Na2 O4 P1 Tl1 in No. 121, (100) surface plane, 14.1 Å film by r2SCAN+D3(BJ) → surface energy 0.74 J/m2
α-calcium fluoride, (311) surface plane, 6.5 Å film by r2SCAN+rVV10 → surface energy 1.16 J/m2; vs measured: CaF2 (Fm-3m): surface energy 0.45 J/m² (experimental)
ordered LiTe0.5S1.5 in No. 14, (001) surface plane, 11.5 Å film by r2SCAN (remark: doubtful: it includes the strain energy of another functional's geometry) → surface energy 0.22 J/m2
Mn1 Pt5 in No. 65, (100) surface plane, 7.7 Å film by PBEsol → surface energy 2.33 J/m2
Cd3Zn2Te5 in I-4m2, (100) surface, 6.7 Å film by r2SCAN+D3(BJ)-ATM (remark: doubtful: it includes the strain energy of another functional's geometry) → surface energy 0.39 J/m2
Cu1 Ni4 in No. 87, (110) surface plane, 11.7 Å film by PET-OMat-S (machine-learned potential) → surface energy 2.56 J/m2
Cu5 Sc6 Zn1 in No. 65, (010) surface plane, 13.7 Å film by PBEsol → surface energy 1.41 J/m2
Ag1 O4 Ru1 in No. 2, (010) surface plane, 4.8 Å film by PBEsol → surface energy 0.36 J/m2
Cu4 Ni4 Pt1 in No. 139, (100) surface plane, 15.2 Å film by EAM (force field) → surface energy 2.05 J/m2
Mo1 Nb11 in No. 65, (010) surface plane, 13.8 Å film by PET-OMAD-S (machine-learned potential) → surface energy 2.14 J/m2
Ti2Ni in I4/mmm, (110) surface, 12.6 Å film by r2SCAN+rVV10 → surface energy 2.35 J/m2
Mg6 S1 Se5 in No. 12, (010) surface plane, 17.2 Å film by r2SCAN → surface energy 0.80 J/m2
Ag4 Ca1 P2 in No. 136, (001) surface plane, 8.2 Å film by r2SCAN → surface energy 0.77 J/m2
N1 Sc2 Y1 in No. 166, (11-20) surface plane, 9.7 Å film by LDA (remark: doubtful: it includes the strain energy of another functional's geometry) → surface energy 1.64 J/m2
Ba1 I1 Te1 in No. 71, (010) surface plane, 6.5 Å film by r2SCAN → surface energy 0.12 J/m2
Au1 Ba8 In2 in No. 12, (001) surface plane, 7.6 Å film by r2SCAN+SOC → surface energy 0.47 J/m2
Cr1 Mo1 in No. 221, (110) surface plane, 12.7 Å film by HSE12s (remark: doubtful: it includes the strain energy of another functional's geometry) → surface energy 3.62 J/m2
Co2 Cs1 S2 in No. 139, (101) surface plane, 3.6 Å film by BLYP (remark: doubtful: it includes the strain energy of another functional's geometry) → surface energy 0.35 J/m2
Ge3 La1 Os1 in No. 107, (100) surface plane, 8.8 Å film by PET-OMat-S (machine-learned potential) → surface energy 1.06 J/m2
Au1 Cu1 Sn2 in No. 148, (11-20) surface plane, 3.7 Å film by PET-MAD-S 1.6 (machine-learned potential) → surface energy 0.63 J/m2
Cu2 Se2 Sr1 in No. 164, (10-11) surface plane, 9.5 Å film by HSE06 → surface energy 0.22 J/m2
H6 Li1 Rb2 Rh1 in No. 164, (11-20) surface plane, 5.9 Å film by PBEsol → surface energy 0.29 J/m2
Ca2 Cu1 Ni3 Si2 in No. 156, (11-20) surface plane, 4.0 Å film by PET-OMat-S (machine-learned potential) → surface energy 1.25 J/m2
Bi1 Cu1 Sr1 in No. 194, (11-20) surface plane, 4.6 Å film by GAM (remark: doubtful: it includes the strain energy of another functional's geometry) → surface energy 0.43 J/m2